formula	space group	system	measured	functional	remark	result
Sm2MgPdO6	P21/c	N on O's site	-	r²SCAN, against HSE06's band edges	4f levels left out	depth of the donor charge transition level from the CBM 2.15 eV; acceptor level position above E_v 2.11 eV; trap depth of the deepest defect level, relative to the nearest band edge 1.31 eV
Hg2STe	R3m	neutral Hg vacancy	-	r²SCAN+rVV10	-	ΔM_tot per vacancy 0.00 μB
Li2Sr2Zn15	R-3m	-	-	r2SCAN meta-GGA	-	bulk elastic modulus 66 GPa
Mn2Se6Ta	P-31m	-	-	HSE06 hybrid DFT	-	theoretical bandgap 0.00 eV
NbPtSi	Pnma	(011) surface	-	r2SCAN meta-GGA	-	work function 3.88 eV
In4Pt3Sr2	P-62m	(10-11) facet	-	r2SCAN meta-GGA	-	specific surface energy 0.89 J m-2
CuInLa2O16W4	P1	-	-	HSE06 hybrid DFT	-	ΔH_f -2.31 eV per atom
chalcopyrite CdGeP2	-	-	band gap = 1.72 eV (chalcopyrite, 300 K, direct, undoped)	HSE06 hybrid DFT	-	theoretical bandgap 1.59 eV
Ge32PtSi31	P-43m	(111) facet	-	r2SCAN meta-GGA	-	specific surface energy 1.34 J m-2
beta-O5V2	-	-	O5V2 (Pmmn): band gap = 2.34 eV	HSE06 hybrid DFT	-	theoretical bandgap 2.90 eV
Cu2CdSiS4	Pmn21	-	-	the study of doping limits (r²SCAN+rVV10, against HSE06's band edges)	-	E_CBM − E_pin for n-type doping 1.03 eV; p-type Fermi-level pinning energy above the valence-band maximum 0.10 eV
Ca2Na3S6Sb	C2/m	-	-	r2SCAN meta-GGA	-	magnetization M 0.00 μ_B/atom